| formula | symmetry | functional | remark | maximum zone-center phonon frequency (no LO-TO splitting) [cm^-1] |
|---|---|---|---|---|
| tetragonal AgZn₄ | I4/mmm | DFT (PBEsol) | without LO-TO splitting | 183 |
| orthorhombic AuInTe₂ | Pccm | rVV10 | without LO-TO splitting | 178 |
| CsInBr2 | C2/c | DFT (PBEsol) | without LO-TO splitting | 103 |
| hexagonal SrGa₅ | P6/mmm | DFT (PBEsol) | without LO-TO splitting | 177 |
| monoclinic CoVO₄ | C2/m | DFT (PBEsol) | without LO-TO splitting | 951 |
| tetragonal FeCo₃ | I4/mmm | DFT (PBEsol) | without LO-TO splitting | 313 |
| trigonal BeCdHgS₃ | P3m1 | DFT (PBEsol) | without LO-TO splitting | 599 |
| orthorhombic Ti₂TaRu₃ | Cmmm | DFT (PBEsol) | without LO-TO splitting | 273 |
| monoclinic gadolinium digermanate (Gd₂Ge₂O₇) | C2/m | DFT (PBEsol) | without LO-TO splitting | 918 |
| tetragonal Mg₄Ag₃ | I4/mmm | DFT (PBEsol) | without LO-TO splitting | 260 |
| tetragonal CaCoPdGe₂ | I-4m2 | DFT (PBEsol) | without LO-TO splitting | 262 |
| cubic RhIn₂ | Fm-3m | DFT (PBEsol) | without LO-TO splitting | 168 |
| orthorhombic Ca₃FeN₃ | Cmcm | DFT (PBEsol) | without LO-TO splitting | 707 |
| rhombohedral ScRh₄Ga₃ | R-3m | PET-OMat-S (machine-learned potential) | without LO-TO splitting | 258 |
| orthorhombic ScMoB₂ | Amm2 | DFT (PBEsol) | without LO-TO splitting | 745 |
| tetragonal SrCuNiP₂ | I-4m2 | SevenNet-l3i5 (machine-learned potential) | without LO-TO splitting | 264 |
| cubic NbRhCoGa | F-43m | DFT (PBEsol) | without LO-TO splitting | 198 |
| rhombohedral V₆WO₁₂ | R-3 | DFT (PBEsol) | without LO-TO splitting | 675 |
| Sc3Ru2Al | P4/mmm | PET-MAD-S 1.6 (machine-learned potential) | without LO-TO splitting | 330 |
| RuPt2Ni2Al5 | P4mm | DFT (PBEsol) | without LO-TO splitting | 397 |
| monoclinic Ti₂IrSi₂ | C2/m | PET-OMAD-S (machine-learned potential) | without LO-TO splitting | 509 |
| orthorhombic CaNbBi₂O₈ | Cmmm | SevenNet-0 (machine-learned potential) | without LO-TO splitting | 681 |
| tetragonal Hf₄SiP | P4/mcc | DFT (PBEsol) | without LO-TO splitting | 355 |
| rhombohedral Ga₃Al₂P₄Sb | R3m | MACE-MPA-0 (machine-learned potential) | without LO-TO splitting | 428 |